Σ5(210) Rh grain boundary with B at interstitial site 1 and P at the loose substitutional site by r2SCAN (VASP, on a learned potential's structure, cutoff ev: 450, mesh ang: 32, semicore: True) -> segregation energy per defect -1.26 eV
Cu Σ3(110) twist GB containing a monovacancy on the large-volume site by DFT (r2SCAN) -> segregation energy per defect -0.0948 eV, boundary energy 1.461 J/m², excess volume 0.512 Å, specific resistance 0.258 fΩ m²
(10-11) GB in ruthenium decorated with C in void 3, in a supercell 2 times the size of the base cell by DFT (r2SCAN) -> segregation energy per defect -0.37 eV, boundary energy 0.35 J/m², excess volume 0.291 Å, specific resistance 0.481 fΩ m²
Σ5(310) GB in W with interstitial P at site 3 by DFT (r2SCAN) -> segregation energy per defect -3.12 eV, boundary energy -0.75 J/m², excess volume 0.733 Å
S-doped Cu Σ5(210) GB (interstitial site 1 + loose-site substitution) by HSE06 (our DFT code, on a learned potential's structure, mesh ang: 32) -> segregation energy per defect -1.25 eV
a Σ3(111) grain boundary in Cu with O for its tight atom, in a 7-fold cell by r2SCAN (VASP, on a learned potential's structure, cutoff ev: 450, mesh ang: 32) -> segregation energy per defect 0.25 eV, boundary energy 0.13 J/m²
Cu Σ5(100) twist GB with interstitial O (site 2) and substitutional S (compressed site) by DFT (r2SCAN) -> segregation energy per defect -0.24 eV, boundary energy 0.59 J/m², excess volume 1.03 Å, specific resistance 1.060 fΩ m²
Σ17(223) grain boundary in Ir with H at interstitial site 2, C at interstitial site 3, substitutional N at the loose site and substitutional P at the tight site by DFT (r2SCAN) -> segregation energy per defect -1.10 eV, boundary energy -0.92 J/m², excess volume 1.22 Å, specific resistance 1.061 fΩ m²
Σ5(210) GB in Mo with interstitial S at site 2 by LDA (Quantum ESPRESSO, on a learned potential's structure, mesh ang: 31) -> segregation energy per defect -2.45 eV, boundary energy 0.38 J/m²
(110) twist grain boundary (Σ = 3) of W with O inserted interstitially in cavity 1 by r2SCAN (our DFT code, on a learned potential's structure, mesh ang: 32) -> segregation energy per defect -1.53 eV
Σ5(310) GB in Rh with interstitial B at site 1 by HSE06 (our DFT code, on a learned potential's structure, coarse mesh) -> segregation energy per defect -1.19 eV
Cu Σ11(332) grain boundary with C at interstitial site 1 and O substituted at the loose site by r2SCAN (our DFT code, on a learned potential's structure, grain ang: 15, mesh ang: 32, relaxed ang: 11) -> segregation energy per defect -0.97 eV
Σ13(134) grain boundary in Mo with vacancies at both the loose site and the tight site by DFT (r2SCAN) -> segregation energy per defect -2.72 eV, boundary energy 2.351 J/m², excess volume 0.285 Å, specific resistance 0.747 fΩ m²
a (11-23) grain boundary in Ru with O in hole 2 by PET-MAD (a learned potential) -> segregation energy per defect -1.75 eV, excess volume 0.418 Å
(10-12) GB in ruthenium missing its loosely packed atom by DFT (r2SCAN) -> segregation energy per defect -0.39 eV, excess volume 0.901 Å, specific resistance 0.832 fΩ m²
a Σ27(115) grain boundary in Co with B for its tight atom by LDA (VASP, mesh ang: 32) -> segregation energy per defect -1.81 eV